Simulation summary

We ran r2SCAN molecular dynamics on one impact of a neutral 25 eV He atom on clean (100)-oriented tungsten surface (0° off-normal, 0 K slab, initial line of flight 1.63 Å from W in the top layer and 1.06 Å from W at z = 1.5 Å, depth z positive into the slab from the outermost host atom) (remark: the slab is thin for this impact; one trajectory, not a mean) and found that its depth of the projectile (at 0.4 fs) is -3.12 Å, its depth of the projectile (at 2.3 fs) is -2.47 Å, its depth of the projectile (at 4.1 fs) is -1.82 Å, its depth of the projectile (at 6 fs) is -1.17 Å, its depth of the projectile (at 8 fs) is -0.52 Å and its depth of the projectile (at 10 fs) is 0.12 Å.
We ran r2SCAN molecular dynamics on one impact of a neutral 50 eV Kr atom on fluorinated m-HfO2(-111) (18.3 F/nm²) (target at 0 K, bombarded at normal incidence, line of incidence 1.14 Å from F (1.0 Å above the surface) and 1.30 Å from Hf (0.5 Å deep), depth zero at the highest host atom, negative on the vacuum side) (remark: one trajectory, not a mean) and found that its depth of the projectile (at 39.3 fs) is -0.54 Å, its depth of the projectile (at 44.7 fs) is -0.28 Å, its depth of the projectile (at 97.2 fs) is 0.22 Å, its depth of the projectile (at 160.2 fs) is -0.90 Å, its depth of the projectile (at 232.2 fs) is -2.79 Å and its depth of the projectile (at 274.2 fs) is -3.96 Å.
We ran r2SCAN molecular dynamics on one impact of a neutral 25 eV Xe atom on initially bare Si(100), with buckled dimers (p(2×2)), after adding 10.2 Cl per nm² (incident along the normal, on a line that passes 1.55 Å from Cl 0.7 Å below the top and 1.81 Å from Cl 1.9 Å below the top, slab at 0 K, depths below the host's highest atom, negative above it) (remark: one trajectory, not a mean) and found that its depth of the projectile (at 74.1 fs) is 0.77 Å, its depth of the projectile (at 159.6 fs) is 3.05 Å, its depth of the projectile (at 321.6 fs) is 2.45 Å, its depth of the projectile (at 474.6 fs) is -0.17 Å and its depth of the projectile (at 582.6 fs) is -2.44 Å.
When one impact of a neutral 5 eV Cl atom on isolated h-BN monolayer (incident along the surface normal, aim point 0.1 Å from the topmost B, trajectory 0.10 Å from a top B and 1.38 Å from a top N, T = 0 K, depth measured down from the topmost host atom (negative above)) is calculated with r2SCAN molecular dynamics (remark: one trajectory, not a mean), the depth of the projectile (at 1.3 fs) is -3.53 Å, the depth of the projectile (at 13.1 fs) is -2.90 Å, the depth of the projectile (at 24.9 fs) is -2.28 Å, the depth of the projectile (at 39.2 fs) is -1.65 Å, the depth of the projectile (at 41.2 fs) is -1.60 Å and the depth of the projectile (at 81.5 fs) is -1.91 Å.